C1 Hf3 N4 Zr2 (space group R3m), neutral Hf vacancy defect (Vac_Hf) (site 3 of 3), 30-atom supercell, referenced to the pure elements by r2SCAN → ΔEf 2.55 eV
In1 S4 Sc8 (space group I4/m), neutral S vacancy defect (Vac_S), 26-atom supercell, referenced to the pure elements by r²SCAN+rVV10 (remark: doubtful: it includes the strain energy of another functional's geometry) → ΔEf 4.75 eV